Simulation summary

When AlGeO5Y (space group Pbam) is calculated with r2SCAN, the calculated Kane energy at the minimum direct band gap is 3.62 eV.
When the (-211) surface of Hg8Bi (space group P-1) is calculated with r2SCAN+rVV10, the surface energy γ is 0.52 J/m^2.
When BABF (space group P-62c) is calculated with r2SCAN with independent particles and HSE06's gap, at 589 nm, the Δn at 589 nm (for hν < direct Eg) is 0.032 and the real part of the refractive index at 589 nm (provided the direct gap exceeds the photon energy) is 1.63.
When V6AlGe (space group P4/mmm) is calculated with r2SCAN, the magnetization M is 0.00 Bohr magnetons per atom.
When a (110) slab of NiSbTi (space group F-43m) is calculated with r2SCAN, the surface energy γ is 1.13 J/m^2.
When the (213) surface of Cu3AsO4 (space group I-42m) is calculated with r2SCAN (remark: perhaps lowered by a distortion), the surface energy γ is 0.11 J/m^2.
When olivine-type GeMg2S4 is calculated with HSE06, the calculated bandgap energy is 3.46 eV.
We ran r2SCAN, of the electrons alone, at long wavelengths on O4Pb2Ti (space group P42/mbc) and found that its double refraction is 0.048 and its RI is 2.408.
We ran Boltzmann equation in the hybrid HSE06 on chalcopyrite silver gallium selenide (temperature: 300) and found that its average lattice thermal conductivity at 300 K from the Boltzmann transport equation (HSE06) is 1.22 W/mK, its lowest principal lattice thermal conductivity (LTC) at 300 K from an HSE06 phonon BTE calculation is 1.16 W/mK, its ratio of κL along the most conductive direction to that along the least conductive at 300 K (Boltzmann transport, HSE06) is 1.08, its mode-averaged relative phonon linewidth ⟨Γ/ω⟩ (HSE06 + BTE, 300 K) is 3.97 % and its off-diagonal fraction κOD/κL at 300 K from phonon Boltzmann transport at the HSE06 level is 9.16 %. Experiment gives AgGaSe2 (I-42d) a thermal conductivity of 0.011 W/(cm K) (chalcopyrite, single crystal).
We ran harmonic phonons in HSE06 (as a correction to r2SCAN's) on Ga-jadeite (GaNaO6Si2) and found that its ⟨ωph⟩ (HSE06) is 477 cm-1, its HSE06 zero-point energy is 88.7 meV/atom, its lowest phonon frequency at cell-doubling wavevectors (HSE06, negative if imaginary) is 76 cm-1, its HSE06 maximum phonon frequency ω_max is 1171 cm-1, its HSE06 rms displacement of O along one axis at 0 K is 0.0539 Å and its average force constant of oxygen (HSE06) is 343 N/m.
We ran r2SCANh on calcium metaborate (space group Pbcn) and found that its εs is 7.1.
We ran r2SCAN+rVV10 on zinc diselenide (space group P-421m) (temperature: 300, grain: 20) and found that its r2SCAN-BTE phonon thermal conductivity at 300 K, maximised over all directions is 4.88 W/mK, its directionally averaged lattice thermal conductivity κl at 300 K for a monoisotopic composition (Peierls–Boltzmann equation, r2SCAN) is 3.85 W/mK, its fractional four-phonon contribution to the inverse lifetime of heat-carrying phonons at 300 K from Boltzmann transport theory at the r2SCAN level is 11.3 %, its Λ50 at 300 K (phonon BTE, r2SCAN) is 58.3 nm, its phononic thermal conductivity κph parallel to the crystallographic a axis at 300 K from the BTE at the r2SCAN level is 4.88 W/mK and its lattice contribution to the thermal conductivity along b at 300 K (Boltzmann transport, r2SCAN meta-GGA) is 4.88 W/mK.